Relaxed structures from a DFT study of the reaction P=O + H2 → P(H)-OH of one molecule with one P=O bond in phosphosilicate glass with one P to eight Si (modelled as Si32P4O74)

They can include metastable forms, forms that only their symmetry keeps from distorting, and reference structures, such as a clean host or a free molecule. Many lattices were held, and may come from another functional. Learned potentials proposed many of the starting structures, and made any amorphous part.

A cell of the film with the gas or its products, at a minimum along the reaction's path (2 H, 74 O, 4 P and 32 Si atoms), relaxed in r2SCAN+rVV10:
112
Lattice="11.5251 -0.2075 0.1174 -0.204 11.3472 0.2688 0.1155 0.2684 11.8634" pbc="T T T"
O 8.977 0.115 0.347
Si 1.601 0.46 0.297
O 1.024 5.951 0.347
Si 7.168 7.194 0.375
P 7.61 0.813 0.723
O 9.706 3.149 0.816
O 7.876 5.964 1.136
O 2.031 1.65 1.315
O 7.286 8.518 1.319
O 1.558 10.362 1.273
Si 3.106 2.869 1.36
O 6.45 11.008 1.4
Si 1.883 5.771 1.694
O 3.093 6.858 1.704
O 2.419 4.261 1.813
O 4.782 9.008 1.952
O 7.973 1.546 2.08
Si 6.307 9.538 2.108
Si 9.1 2.737 2.239
O 4.251 2.58 2.475
Si 8.376 5.654 2.633
O 0.017 8.552 2.581
Si 3.71 8.01 2.658
Si 1.194 9.659 2.671
O 9.814 6.331 2.806
O 8.431 4.047 2.885
O 0.879 6.049 2.913
O 10.267 2.161 3.188
O 2.515 8.925 3.248
Si 11.218 6.885 3.338
O 7.299 6.185 3.726
O 6.686 9.781 3.657
O 0.775 10.847 3.682
O 4.423 7.267 3.894
Si 4.639 2.947 3.999
O 5.392 4.37 4.115
O 0.886 2.857 4.519
O 5.653 1.844 4.576
Si 10.867 2.117 4.682
Si 6.516 5.293 4.842
O 3.286 2.866 4.918
O 11.145 6.957 4.936
O 10.958 0.577 5.201
Si 0.4 10.999 5.232
Si 6.636 9.758 5.276
Si 4.708 7.451 5.466
O 10.008 3.099 5.632
P 1.955 3.379 5.553
O 7.626 4.463 5.661
O 1.893 0.113 5.84
O 1.89 4.806 5.799
O 5.403 8.855 5.769
O 8.074 9.186 5.75
O -0.034 9.57 5.827
O 5.748 6.288 5.867
Si 6.315 1.356 5.966
O 6.346 11.136 6.038
O 7.79 1.95 6.233
O 3.274 7.498 6.219
Si 8.577 3.349 6.346
Si 11.276 7.796 6.276
O 1.738 2.484 6.846
H 4.732 4.269 6.799
O 0.972 7.403 7.039
H 4.123 4.598 7.071
O 9.863 7.712 7.051
O 5.352 1.821 7.185
Si 8.768 8.904 7.178
Si 1.761 0.89 7.257
P 2.445 7.26 7.509
O 9.456 10.275 7.718
O 8.844 3.798 7.872
O 0.38 0.409 7.973
O 7.66 8.451 8.236
O 2.956 0.549 8.256
O 2.806 6.066 8.252
O 2.669 8.581 8.36
Si 5.269 2.4 8.708
O 7.458 5.857 8.73
Si 10.58 10.49 8.845
O 6.529 3.348 8.97
Si 7.814 4.313 9.023
O 3.911 3.235 9.069
O 11.171 8.972 9.13
Si 7.191 7.346 9.283
O 5.592 7.538 9.461
Si 3.684 0.335 9.697
O 5.107 1.093 9.667
O 0.581 7.043 9.842
Si 2.863 8.852 9.963
O 3.821 10.114 10.154
O 9.949 10.976 10.228
O 2.049 4.658 10.339
P 0.08 8.456 10.346
O 10.092 2.166 10.433
Si 3.574 4.129 10.371
O 8.503 4.271 10.473
O 4.655 5.309 10.501
O 1.421 9.231 10.638
O 11.038 4.62 10.725
Si 0.86 5.663 10.73
Si 4.823 6.873 10.722
O 7.879 7.609 10.737
O 2.652 0.795 10.846
O 3.384 7.59 10.793
Si 10.277 0.721 11.121
Si 9.838 3.627 11.077
O 7.203 1.969 11.562
O 10.651 8.252 11.555
O 3.81 3.267 11.732
O 0.163 0.89 11.764
O 5.699 7.126 12.059

A cell of the film with the gas or its products, at a minimum along the reaction's path (2 H, 74 O, 4 P and 32 Si atoms), relaxed in r2SCAN+rVV10:
112
Lattice="11.5251 -0.2075 0.1174 -0.204 11.3472 0.2688 0.1155 0.2684 11.8634" pbc="T T T"
Si 1.64 0.446 0.219
O 1.252 5.681 0.236
O 5.703 6.743 0.258
O 9.019 0.103 0.426
Si 7.27 7.177 0.429
O 9.768 3.236 0.788
P 7.687 0.834 0.858
O 2.033 1.667 1.217
O 1.645 10.365 1.215
Si 3.127 2.862 1.302
O 8.023 6.022 1.254
O 7.321 8.549 1.314
O 6.538 11.045 1.604
Si 1.92 5.692 1.69
O 3.051 6.855 1.767
O 4.813 8.982 1.897
O 2.536 4.221 1.963
O 8.154 1.598 2.17
Si 9.252 2.832 2.245
Si 6.327 9.513 2.156
O 4.334 2.429 2.315
O 0.109 8.569 2.58
Si 1.267 9.704 2.636
O 0.732 5.963 2.731
Si 3.738 8.021 2.66
Si 8.408 5.715 2.785
O 8.582 4.108 2.949
O 10.516 2.346 3.123
O 9.743 6.528 3.139
O 2.587 8.994 3.245
Si 11.282 6.926 3.38
O 0.847 10.954 3.578
O 6.617 9.634 3.736
O 7.194 6.095 3.797
Si 4.694 2.74 3.862
O 4.486 7.289 3.878
O 5.313 4.216 4.036
O 5.776 1.712 4.462
Si 10.981 2.298 4.664
O 3.313 2.478 4.742
O 0.957 3.151 4.676
Si 6.377 5.147 4.841
O 0.025 7.157 4.848
O 11.074 0.758 5.14
Si 0.319 11.027 5.095
Si 6.617 9.629 5.356
Si 4.646 7.345 5.482
O 11.059 9.461 5.516
P 2.212 3.158 5.608
O 9.981 3.188 5.556
O 7.475 4.303 5.662
O 8.093 9.156 5.792
Si 6.375 1.268 5.904
O 5.518 6.04 5.882
O 5.483 8.641 5.915
O 2.612 4.483 6.075
O 3.166 7.486 6.096
O 6.27 11.023 6.085
O 1.579 11.185 6.115
O 7.875 1.815 6.179
Si 11.363 7.989 6.168
Si 8.551 3.282 6.303
O 1.849 2.212 6.802
O 1.155 8.409 6.939
O 9.98 7.691 6.968
O 5.418 1.865 7.082
H 1.67 5.338 7.067
Si 8.868 8.855 7.168
Si 1.786 0.625 7.252
O 1.202 6.174 7.348
P 2.315 7.328 7.427
O 9.546 10.228 7.724
O 8.844 3.763 7.815
H 3.241 6.442 8.034
O 0.444 0.294 8.102
O 3.045 0.315 8.185
O 7.819 8.385 8.281
O 2.757 8.465 8.512
Si 5.34 2.367 8.633
O 7.451 5.82 8.743
O 4.012 3.262 8.94
Si 10.581 10.421 8.93
O 6.613 3.262 8.996
Si 7.86 4.283 9.001
Si 7.288 7.317 9.329
O 11.103 8.915 9.315
O 5.13 1.059 9.576
O 5.705 7.597 9.55
Si 3.733 0.253 9.659
O 2.198 4.829 9.903
O 0.585 7.018 9.882
Si 2.925 8.786 10.071
Si 3.647 4.181 10.22
O 3.872 10.065 10.279
O 9.858 10.944 10.255
O 8.61 4.292 10.423
O 4.773 5.316 10.389
O 10.063 2.113 10.455
P 0.113 8.399 10.476
O 11.206 4.447 10.622
Si 0.962 5.589 10.6
O 1.469 9.155 10.73
O 2.677 0.809 10.753
Si 4.941 6.859 10.772
O 7.99 7.539 10.788
O 3.49 7.539 10.909
Si 9.913 3.605 11.043
Si 10.266 0.678 11.144
O 3.688 3.391 11.636
O 0.193 0.826 11.704
O 7.23 1.982 11.714
O 10.756 8.133 11.745

A cell of the film after the reaction (2 H, 74 O, 4 P and 32 Si atoms), relaxed in r2SCAN+rVV10:
112
Lattice="11.5251 -0.2075 0.1174 -0.204 11.3472 0.2688 0.1155 0.2684 11.8634" pbc="T T T"
O 1.231 5.569 0.175
Si 1.552 0.54 0.265
O 8.937 0.065 0.404
Si 7.18 7.187 0.356
O 9.848 3.11 0.751
P 7.674 0.864 0.901
O 1.873 1.794 1.241
O 7.883 6 1.183
O 7.282 8.569 1.229
O 1.663 10.473 1.251
Si 3.066 2.889 1.376
Si 1.899 5.718 1.618
O 2.988 6.919 1.623
O 6.495 11.094 1.624
O 4.783 9.051 1.802
O 2.562 4.295 2.009
Si 6.306 9.532 2.095
O 8.228 1.569 2.216
Si 9.335 2.804 2.236
O 4.151 2.333 2.46
Si 3.748 8.025 2.529
O 0.109 8.656 2.54
O 0.697 6.031 2.628
Si 1.312 9.742 2.642
Si 8.405 5.72 2.674
O 8.686 4.13 2.857
O 9.706 6.622 2.929
O 10.585 2.348 3.156
O 2.615 8.969 3.205
Si 11.234 6.984 3.251
O 4.585 7.218 3.64
O 6.628 9.599 3.674
O 0.953 10.956 3.654
O 7.255 6.048 3.77
O 5.393 4.132 3.925
Si 4.622 2.719 3.959
O 5.646 1.642 4.573
Si 11.012 2.294 4.71
O 0.949 3.211 4.803
Si 6.416 5.075 4.763
O 11.424 6.939 4.851
O 3.321 2.677 4.976
O 11.151 0.75 5.179
Si 0.404 11.028 5.159
Si 4.626 7.243 5.257
Si 6.603 9.554 5.292
O 9.945 3.114 5.581
O 7.469 4.231 5.634
O 11.156 9.451 5.579
O 5.487 5.958 5.744
O 8.091 9.111 5.747
P 2.142 3.257 5.82
O 3.106 7.297 5.761
O 5.454 8.534 5.766
Si 6.332 1.162 5.962
Si 11.327 7.923 6.093
O 6.243 10.92 6.072
O 7.83 1.739 6.188
O 1.637 11.155 6.219
Si 8.511 3.204 6.311
O 2.403 4.569 6.391
O 1.779 2.195 6.922
O 9.969 7.644 6.924
O 1.112 8.015 6.89
H 3.397 9.075 6.902
Si 8.834 8.787 7.137
O 5.435 1.684 7.215
P 2.638 7.962 7.25
Si 1.777 0.608 7.358
H 2.968 5.841 7.422
O 8.795 3.705 7.818
O 9.513 10.129 7.764
O 3.035 6.637 8.014
O 0.424 0.178 8.151
O 7.751 8.254 8.179
O 3.034 0.32 8.299
O 2.39 8.764 8.688
Si 5.37 2.219 8.752
O 7.347 5.714 8.757
O 4.063 3.145 9.031
Si 7.835 4.202 9.034
Si 10.561 10.296 8.97
O 6.652 3.111 9.092
Si 7.194 7.241 9.267
O 11.075 8.784 9.334
O 5.615 7.562 9.455
O 5.116 0.937 9.727
Si 3.651 0.252 9.805
O 0.552 6.862 9.797
O 2.212 4.67 9.895
Si 2.709 8.801 10.239
Si 3.673 4.1 10.277
O 9.855 10.811 10.309
O 9.969 2.013 10.39
O 8.641 4.27 10.424
O 4.754 5.281 10.396
O 11.241 4.276 10.546
Si 0.97 5.453 10.536
P -0.018 8.168 10.48
O 3.628 10.079 10.578
Si 4.851 6.85 10.694
O 7.889 7.525 10.712
O 2.576 0.951 10.795
O 3.389 7.482 10.831
Si 9.921 3.507 11.006
O 1.253 8.943 10.998
Si 10.202 0.613 11.14
O 10.521 7.747 11.643
O 3.731 3.379 11.735
O 7.226 2.078 11.814
O 11.627 0.612 11.874
O 5.714 7.083 12.048

A cell of the film with the gas or its products, at a minimum along the reaction's path (2 H, 74 O, 4 P and 32 Si atoms), relaxed in r2SCAN+rVV10:
112
Lattice="11.5615 0.1275 0.0346 0.1273 11.7925 -0.2104 0.0342 -0.2102 11.7808" pbc="T T T"
O 10.839 10.555 -0.15
O 4.822 10.523 0.214
O 9.907 3.7 0.32
O 9.299 8.457 0.305
O 1.699 10.783 0.89
O 10.99 6.698 1.224
O 3.659 3.787 1.278
O 1.51 5.283 1.426
O 5.666 8.267 1.577
Si 4.971 9.737 1.59
Si 9.729 7.692 1.653
Si 9.796 3.566 1.92
O 3.853 6.41 2.025
Si 3.006 5.038 2.095
P 0.245 5.733 2.24
O 8.592 6.728 2.227
O 8.336 4.11 2.337
O 3.524 9.481 2.26
Si 2.145 10.317 2.363
O 5.878 10.796 2.44
O 10.002 2.073 2.46
O 10.986 4.53 2.49
O 6.263 5.792 2.581
Si 5.235 7.041 2.576
O 10.129 8.686 2.82
O 10.504 11.29 2.784
Si 7.81 5.523 2.943
O 0.959 9.457 2.999
O 2.501 11.584 3.289
Si 10.976 9.877 3.444
O 0.534 6.43 3.483
Si 10.317 0.979 3.619
O 2.802 4.72 3.646
O 8 10.164 3.718
P 6.702 10.823 3.756
O 5.19 7.677 4.077
O 0.212 1.153 4.201
O 2.606 2.264 4.184
O 6.614 0.569 4.277
Si 1.793 0.913 4.477
O 8.029 5.429 4.538
O 9.183 1.071 4.777
Si 2.294 3.724 4.793
O 5.721 10.212 4.814
O 10.905 10.005 5.059
Si 7.672 1.374 5.234
O 7.381 2.956 5.204
O 0.739 3.82 5.215
H 10.848 6.573 5.27
Si 5.521 8.659 5.317
Si 8.237 4.276 5.664
H 10.275 6.656 5.742
O 9.787 3.85 5.753
O 1.74 9.163 5.786
O 2.006 0.559 6.041
O 3.157 4.013 6.124
O 2.815 6.653 6.126
O 6.838 8.181 6.11
O 4.29 8.774 6.337
Si 0.293 9.692 6.32
Si 11.232 3.546 6.406
Si 2.792 8.218 6.56
O 7.286 0.772 6.725
O 11.471 2.025 6.909
Si 3.478 5.384 6.897
O 7.645 4.876 7.038
O 5.087 5.493 6.962
O 0.366 11.075 7.179
Si 0.957 0.737 7.276
O 11.313 8.689 7.346
O 8.996 7.616 7.508
Si 7.458 8.061 7.596
O 11.484 4.476 7.692
O 8.801 2.367 7.908
Si 6.395 5.416 7.899
P 7.782 1.342 8.1
O 2.4 8.316 8.112
O 2.878 5.339 8.379
O 6.677 6.916 8.434
Si 10.323 7.96 8.353
O 7.378 9.447 8.389
O 1.777 1.149 8.615
O 8.144 0.074 8.914
O 6.508 1.896 8.854
O 10.932 6.628 8.994
Si 11.217 5.061 9.15
O 6.163 4.482 9.194
Si 7.488 10.638 9.45
O 10.025 8.931 9.594
Si 2.596 8.487 9.687
O 9.925 4.34 9.846
O 5.984 11.059 9.79
Si 2.424 5.489 9.909
O 4.087 9.097 9.886
Si 6.478 3.114 9.966
O 0.962 4.798 10.061
Si 2.179 0.908 10.165
O 3.399 -0.141 10.279
O 10.031 1.782 10.277
O 1.472 9.463 10.302
O 2.43 7.036 10.373
Si 4.607 10.532 10.424
P 9.499 3.073 10.664
O 7.92 3.19 10.729
O 3.513 4.739 10.81
O 8.283 10.303 10.816
O 0.902 0.262 10.911
O 2.696 2.251 10.91
O 5.305 2.82 11.035
Si 9.65 9.459 11.06
Si 0.862 10.574 11.316
Si 3.801 3.296 11.458

A cell of the film with the gas or its products, at a minimum along the reaction's path (2 H, 74 O, 4 P and 32 Si atoms), relaxed in r2SCAN+rVV10:
112
Lattice="11.5615 0.1275 0.0346 0.1273 11.7925 -0.2104 0.0342 -0.2102 11.7808" pbc="T T T"
O 4.893 10.392 0.241
O 9.321 8.41 0.286
O 10.009 3.57 0.351
O 1.751 10.696 0.883
O 3.58 3.72 1.287
O 10.979 6.671 1.305
O 1.489 5.307 1.534
Si 9.711 7.665 1.657
O 5.743 8.211 1.715
Si 5.084 9.715 1.679
Si 9.824 3.504 1.948
O 3.876 6.332 2
Si 2.997 4.988 2.125
O 8.364 4.089 2.277
P 0.211 5.707 2.346
O 8.558 6.735 2.252
O 3.599 9.426 2.29
Si 2.223 10.25 2.353
O 9.995 2.026 2.541
O 10.99 4.477 2.544
O 5.999 10.788 2.451
O 6.277 5.687 2.592
Si 5.246 6.938 2.61
O 10.059 8.726 2.807
Si 7.831 5.469 2.939
O 10.512 11.252 2.877
O 1.007 9.386 2.968
H 7.936 10.056 2.994
O 2.542 11.523 3.28
Si 11.05 9.817 3.429
O 0.406 6.397 3.611
Si 10.385 0.96 3.698
O 2.821 4.667 3.679
P 6.976 10.679 3.797
O 6.826 0.471 4.168
O 0.311 1.131 4.178
O 2.723 2.193 4.246
O 5.13 7.422 4.157
Si 1.878 0.852 4.489
O 8.128 5.37 4.523
O 5.831 9.918 4.581
Si 2.377 3.654 4.839
O 9.33 1.045 4.921
H 8.879 10.123 4.962
O 7.513 2.882 5.105
O 10.912 9.855 5.052
O 8.01 10.512 5.133
Si 7.759 1.285 5.247
O 0.825 3.715 5.271
Si 5.536 8.494 5.295
Si 8.305 4.201 5.646
O 1.774 9.09 5.743
O 9.87 3.844 5.817
O 2.043 0.447 6.045
O 2.867 6.607 6.146
O 6.813 7.985 6.128
O 3.254 3.975 6.152
O 4.316 8.776 6.296
Si 0.331 9.572 6.314
Si 11.301 3.453 6.451
Si 2.841 8.179 6.543
O 7.174 0.887 6.74
O 11.507 1.913 6.92
Si 3.519 5.349 6.941
O 7.64 4.762 7.004
O 5.116 5.501 7.062
O 0.376 10.962 7.156
Si 0.991 0.619 7.277
O 11.408 8.532 7.327
O 9.051 7.631 7.397
Si 7.495 7.975 7.587
O 11.607 4.335 7.761
O 8.824 2.315 7.945
Si 6.459 5.337 7.933
P 7.776 1.314 8.116
O 2.455 8.305 8.092
Si 10.351 7.861 8.315
O 2.859 5.285 8.397
O 7.359 9.352 8.385
O 6.84 6.803 8.491
O 1.82 0.996 8.62
O 8.15 -0.025 8.805
O 6.559 1.823 8.98
O 10.837 6.481 8.955
O 6.216 4.405 9.225
Si 11.245 4.953 9.184
Si 7.514 10.571 9.407
O 10.095 8.834 9.566
Si 2.649 8.473 9.666
O 6.033 11.012 9.813
O 9.991 4.169 9.87
Si 2.441 5.473 9.933
O 4.139 9.071 9.865
Si 6.514 3.067 10.052
O 0.971 4.809 10.13
Si 2.228 0.844 10.181
O 3.586 11.615 10.167
O 1.52 9.457 10.26
O 9.925 1.61 10.35
O 2.464 7.028 10.362
Si 4.67 10.475 10.472
P 9.511 2.948 10.722
O 2.717 2.237 10.848
O 7.947 3.176 10.832
O 3.532 4.726 10.838
O 8.352 10.248 10.752
O 0.943 0.234 10.952
Si 9.702 9.392 11.018
O 5.321 2.807 11.106
Si 0.909 10.526 11.313
Si 3.799 3.268 11.469
O 10.923 10.268 11.617

A cell of the film after the reaction (2 H, 74 O, 4 P and 32 Si atoms), relaxed in r2SCAN+rVV10:
112
Lattice="11.5615 0.1275 0.0346 0.1273 11.7925 -0.2104 0.0342 -0.2102 11.7808" pbc="T T T"
O 4.917 10.408 0.24
O 9.318 8.424 0.297
O 10.019 3.564 0.353
O 1.751 10.714 0.877
O 3.58 3.728 1.301
O 10.976 6.681 1.308
O 1.489 5.318 1.537
Si 9.71 7.676 1.666
O 5.743 8.219 1.714
Si 5.088 9.724 1.677
Si 9.826 3.512 1.949
O 3.876 6.343 2.003
Si 2.995 4.999 2.132
O 8.366 4.1 2.272
P 0.21 5.718 2.349
O 8.557 6.747 2.263
O 3.598 9.439 2.279
Si 2.224 10.266 2.346
O 9.994 2.037 2.549
O 10.989 4.487 2.547
O 5.997 10.791 2.463
O 6.277 5.693 2.588
Si 5.248 6.945 2.609
O 10.062 8.733 2.82
Si 7.831 5.476 2.941
O 10.499 11.259 2.876
O 1.008 9.402 2.959
H 7.934 10.064 2.998
O 2.543 11.537 3.276
Si 11.054 9.83 3.429
O 0.404 6.407 3.615
Si 10.376 0.966 3.702
O 2.815 4.688 3.689
P 6.976 10.682 3.807
O 6.818 0.475 4.18
O 0.301 1.126 4.189
O 2.702 2.213 4.227
O 5.136 7.428 4.157
Si 1.874 0.864 4.485
O 8.12 5.371 4.525
O 5.832 9.923 4.596
Si 2.367 3.667 4.84
O 9.318 1.051 4.923
H 8.9 10.165 4.948
O 7.497 2.889 5.125
O 10.935 9.883 5.052
O 8.014 10.505 5.137
Si 7.749 1.294 5.257
O 0.816 3.729 5.282
Si 5.548 8.492 5.301
Si 8.298 4.209 5.656
O 9.861 3.841 5.815
O 1.789 9.088 5.752
O 2.054 0.471 6.043
O 6.835 7.981 6.119
O 3.249 3.969 6.154
O 2.875 6.6 6.159
O 4.333 8.758 6.313
Si 0.349 9.587 6.316
Si 11.291 3.458 6.457
Si 2.852 8.172 6.555
O 7.174 0.881 6.75
O 11.507 1.918 6.925
O 7.646 4.788 7.012
Si 3.517 5.337 6.955
O 5.112 5.477 7.095
O 0.403 10.974 7.162
Si 1.005 0.636 7.28
O 11.401 8.557 7.326
O 9.066 7.592 7.416
Si 7.515 7.975 7.58
O 11.575 4.337 7.773
O 8.794 2.347 7.954
Si 6.467 5.349 7.954
P 7.759 1.332 8.124
O 2.458 8.299 8.103
Si 10.365 7.868 8.323
O 7.411 9.372 8.35
O 2.841 5.271 8.404
O 6.825 6.83 8.493
O 1.839 1.019 8.618
O 8.148 0.01 8.836
O 6.529 1.838 8.975
O 10.9 6.511 8.971
Si 11.243 4.966 9.197
O 6.262 4.427 9.26
Si 7.52 10.575 9.398
O 10.09 8.839 9.571
Si 2.638 8.458 9.68
O 6.024 10.982 9.783
O 9.96 4.234 9.894
Si 2.432 5.456 9.942
O 4.128 9.047 9.897
Si 6.525 3.069 10.065
O 0.968 4.778 10.142
Si 2.238 0.844 10.179
O 3.585 11.599 10.156
O 10.022 1.666 10.294
O 1.508 9.445 10.267
O 2.442 7.012 10.37
Si 4.67 10.461 10.47
P 9.537 2.966 10.712
O 7.966 3.121 10.838
O 3.534 4.72 10.842
O 8.346 10.252 10.752
O 0.947 0.232 10.935
O 2.738 2.224 10.867
Si 9.698 9.401 11.022
O 5.335 2.82 11.125
Si 0.906 10.531 11.308
Si 3.808 3.269 11.484
O 10.917 10.282 11.617

A cell of the film with the gas or its products, at a minimum along the reaction's path (2 H, 74 O, 4 P and 32 Si atoms), relaxed in r2SCAN+rVV10:
112
Lattice="11.5615 0.1275 0.0346 0.1273 11.7925 -0.2104 0.0342 -0.2102 11.7808" pbc="T T T"
O 5.031 10.362 0.195
O 9.364 8.366 0.289
O 9.914 3.788 0.421
O 1.728 10.735 0.838
O 3.635 3.703 1.317
O 11.028 6.639 1.318
O 1.537 5.265 1.561
Si 5.057 9.659 1.617
Si 9.759 7.641 1.674
O 5.747 8.189 1.669
Si 9.825 3.552 2.018
O 3.924 6.323 2.059
Si 3.047 4.972 2.159
O 3.564 9.434 2.193
O 8.612 6.697 2.27
Si 2.188 10.273 2.307
P 0.264 5.702 2.371
O 10.033 2.038 2.495
O 8.368 4.076 2.459
O 5.895 10.751 2.503
O 11.024 4.483 2.608
Si 5.272 6.979 2.663
O 6.31 5.746 2.763
O 10.149 8.675 2.807
O 10.55 11.261 2.788
O 1.005 9.422 2.966
Si 7.874 5.504 3.056
O 2.544 11.563 3.201
Si 11.026 9.842 3.43
Si 10.363 0.939 3.646
O 0.494 6.401 3.624
O 2.885 4.666 3.719
O 8.023 10.118 3.769
P 6.728 10.784 3.816
O 5.139 7.658 4.135
O 0.266 1.111 4.214
O 2.673 2.202 4.219
O 6.657 0.529 4.345
Si 1.851 0.844 4.449
O 8.179 5.425 4.642
O 9.239 1.011 4.816
Si 2.369 3.653 4.849
O 5.745 10.179 4.878
O 10.963 9.957 5.045
O 7.481 2.93 5.212
Si 7.733 1.341 5.282
O 0.815 3.753 5.265
Si 5.528 8.625 5.368
Si 8.343 4.224 5.729
O 9.887 3.78 5.839
O 1.782 9.063 5.766
O 2.09 0.398 5.984
O 2.861 6.57 6.145
O 6.851 8.109 6.119
O 3.216 3.927 6.195
Si 0.342 9.602 6.304
O 4.313 8.729 6.406
Si 11.339 3.46 6.475
Si 2.823 8.136 6.572
O 7.339 0.803 6.792
O 0.094 1.818 6.934
Si 3.546 5.321 6.926
O 5.155 5.459 6.911
O 7.706 4.76 7.113
O 0.444 10.975 7.179
Si 1.106 0.599 7.263
O 11.346 8.582 7.304
O 9.028 7.55 7.458
Si 7.491 7.982 7.595
O 11.581 4.401 7.757
O 9.008 2.251 7.949
Si 6.423 5.343 7.898
O 2.403 8.225 8.116
P 7.933 1.292 8.168
Si 10.343 7.885 8.325
O 2.994 5.301 8.43
O 6.732 6.831 8.447
O 7.402 9.361 8.398
O 2.027 0.906 8.568
O 8.247 -0.042 8.891
O 6.722 1.873 8.997
O 10.907 6.55 8.995
O 6.063 4.407 9.16
Si 11.266 5.006 9.199
Si 7.541 10.565 9.44
H 0.591 2.597 9.642
O 10.051 8.87 9.559
Si 2.652 8.462 9.673
H 11.583 2.256 9.782
O 4.13 9.108 9.823
O 6.044 11.04 9.753
O 9.995 4.25 9.9
Si 2.504 5.487 9.948
Si 6.488 3.129 10.028
O 1.019 4.852 10.107
Si 2.266 0.831 10.172
O 1.503 9.423 10.258
O 3.616 11.63 10.287
O 2.548 7.032 10.41
Si 4.708 10.482 10.448
O 9.661 1.726 10.549
O 0.929 0.21 10.848
P 9.4 3.131 10.815
O 7.861 3.481 10.846
O 8.305 10.204 10.818
O 2.71 2.23 10.87
O 3.545 4.715 10.887
Si 9.685 9.375 11.04
O 5.311 2.772 11.071
Si 0.886 10.525 11.271
Si 3.805 3.249 11.49
O 10.901 10.285 11.592

A cell of the film with the gas or its products, at a minimum along the reaction's path (2 H, 74 O, 4 P and 32 Si atoms), relaxed in r2SCAN+rVV10:
112
Lattice="11.5615 0.1275 0.0346 0.1273 11.7925 -0.2104 0.0342 -0.2102 11.7808" pbc="T T T"
O 10.925 10.559 -0.111
O 9.369 8.466 0.332
O 4.873 10.516 0.272
O 9.43 2.635 0.42
O 1.785 10.737 0.958
O 10.937 6.57 1.132
O 3.706 3.822 1.306
O 1.546 5.357 1.433
O 5.724 8.212 1.578
Si 5.067 9.695 1.621
Si 9.792 7.652 1.66
O 11.074 4.157 1.807
Si 9.703 3.259 1.876
Si 3.02 5.061 2.114
P 0.117 5.452 2.072
O 3.898 6.413 2.078
O 8.442 4.18 2.244
O 8.592 6.81 2.295
O 3.643 9.495 2.353
Si 2.254 10.311 2.438
O 6.053 10.71 2.423
O 6.322 5.743 2.604
Si 5.309 7.001 2.602
O 10.336 8.614 2.795
O 9.866 2.038 2.885
Si 7.887 5.523 2.946
O 10.616 11.247 2.912
O 1.101 9.421 3.093
O 2.568 11.599 3.352
O 11.584 5.971 3.506
Si 11.102 9.809 3.502
O 2.75 4.759 3.657
O 8.158 10.03 3.692
P 6.878 10.722 3.731
Si 10.363 0.875 3.877
O 5.302 7.638 4.105
O 6.809 0.473 4.214
O 2.637 2.292 4.188
O 0.277 1.107 4.37
O 8.116 5.349 4.534
Si 1.877 0.927 4.552
Si 2.363 3.745 4.832
O 5.894 10.152 4.809
O 9.281 0.828 5.094
O 11.009 9.893 5.119
O 7.52 2.848 5.157
Si 7.743 1.264 5.293
Si 5.663 8.614 5.341
O 0.859 3.825 5.394
Si 8.324 4.191 5.651
O 9.878 3.794 5.782
O 1.892 9.195 5.835
O 2.144 0.63 6.122
O 3.34 4.042 6.08
O 6.973 8.115 6.135
O 2.923 6.673 6.153
O 4.439 8.77 6.366
Si 0.428 9.679 6.366
Si 11.295 3.551 6.513
Si 2.936 8.234 6.603
O 7.083 0.707 6.718
Si 3.583 5.393 6.914
O 11.552 2.035 7.038
O 7.688 4.747 7.022
O 5.179 5.557 7.039
O 0.473 11.087 7.184
Si 1.068 0.752 7.34
O 11.498 8.678 7.421
O 9.179 7.618 7.49
Si 7.622 7.993 7.609
O 8.75 2.162 7.776
O 11.384 4.491 7.809
Si 6.506 5.359 7.933
P 7.633 1.242 8.073
O 2.548 8.33 8.154
O 2.902 5.287 8.36
Si 10.46 7.98 8.402
O 7.482 9.361 8.431
O 6.904 6.83 8.465
O 1.871 1.139 8.693
O 8.101 0.022 8.896
O 6.449 1.871 8.855
H 9.721 1.927 8.881
O 11.07 6.686 9.112
O 6.223 4.441 9.218
Si 11.236 5.103 9.281
Si 7.539 10.558 9.482
O 10.103 8.977 9.607
Si 2.678 8.438 9.741
O 10.219 1.857 9.757
O 6.036 10.962 9.816
Si 2.496 5.431 9.907
Si 6.63 3.093 10.002
O 9.925 4.485 10.044
O 4.176 9.001 9.996
O 1.037 4.751 10.098
O 3.584 11.558 10.079
Si 2.29 0.875 10.23
O 2.486 6.975 10.382
O 1.56 9.428 10.359
O 8.143 3.052 10.467
Si 4.668 10.461 10.477
P 9.852 3.003 10.743
O 3.612 4.688 10.78
O 8.367 10.313 10.845
O 1.003 0.248 10.989
O 2.875 2.185 10.977
O 5.476 2.851 11.131
Si 9.734 9.464 11.093
H 11.169 3.178 11.208
Si 0.961 10.546 11.376
Si 3.944 3.287 11.499
